DFT results

GaAl3N4 in Cc
functional: PET-MAD-S 1.6 (machine-learned potential)
V/N: 10.7 A^3/atom

InBN2 in Cm
functional: rVV10
mass density: 5.546 g/cm3
mean nearest-neighbour distance: 1.760 Å
lattice parameter a: 29.60 Å
lattice parameter b: 2.768 Å
c: 4.494 Å
lattice parameter β (conventional cell): 91.95 °

HfTiSi2 in P2_1/m, -0.8% uniaxial deformation along [100]
functional: PET-OMAD-S (machine-learned potential)
V/N: 15.6 A^3/atom

Ti2N2ClBr in Pmm2, (001) in-plane biaxial strain of +0.75%
functional: DFT-LDA
lowest Γ-point phonon frequency excluding acoustic modes (imaginary reported as negative): 81.52 1/cm

In2GaAlS6 in R3, R3 order with 88% unlike pairs
functional: DFT (PBEsol)
effective mass of electrons: 0.11 m₀

MoRu2IrO8 in Pmmm
functional: SevenNet-0 (machine-learned potential)
remark: without LO-TO splitting
ω_max(Γ): 648 1/cm

CoAgAl2 in P4/mmm
functional: r2SCAN meta-GGA
magnetization M: 0.15 μB/atom

Ge2SiC in P-6m2
functional: r2SCAN+rVV10
V/N: 20.5 A^3/atom

ZnSiO3 in C2/m, (010) in-plane biaxial strain of -1.6%
functional: rigid-ion Morse (force field)
remark: doubtful: it relaxed to a cell whose proportions differ from the given one's by over 8%
strain energy: 3.293 meV/atom
mean biaxial stress (tension positive): -2.938 GPa

SnSi9 in I-4m2, on the lattice of GeSi9
functional: HSE06 hybrid DFT
computed band gap: 0.71 eV

AlSc4N5 in R-3m, (0001) in-plane biaxial strain of +1%
functional: r2SCAN meta-GGA
lattice parameter a: 3.156 Å
c: 37.99 Å
mass density: 4.207 g/cm3
mean nearest-neighbour distance: 2.210 Å
shortest Al–neighbor distance in the first coordination shell: 2.141 Å
longest center-to-vertex distance in the Al coordination polyhedron: 2.141 Å

B5Sb3As2 in Imm2
functional: r2SCAN meta-GGA
V/N: 16.3 A^3/atom

SnSiO4 in I4_1md, (001) in-plane biaxial strain of -1.2%
functional: DFT (PBEsol)
effective mass of electrons: 0.28 m₀

NbTiS4 in P-6m2
functional: GFN1-xTB (tight binding)
V/N: 16.4 A^3/atom

RbSnBr3 in Pm-3m, (111) in-plane biaxial strain of -1%
functional: PBE0
computed band gap: 2.09 eV

MnInGaO4 in R3m, using the CuInGaO4 cell parameters
functional: DFT (PBE)
mean nearest-neighbour distance: 1.983 Å
mean bond length between the Mn site and its 5 nearest neighbours: 2.092 Å